DFT results

Zr2HfN3 (P-6m2, #187) by r2SCAN => a-axis length 3.172 Å, cell parameter along the c axis 16.40 Å
KCsS (P4/nmm, #129), (100) surface plane, 15.1-Å-thick slab by MVS => electron affinity χ 0.4 eV
Pt2W (P6/mmm, #191) by EAM (force field) => average volume per atom 17 A^3/atom
CoNiCu3 (R3m) by HSE06 (remark: doubtful: it includes the strain energy of another functional's geometry) => formation energy 0.0 eV/atom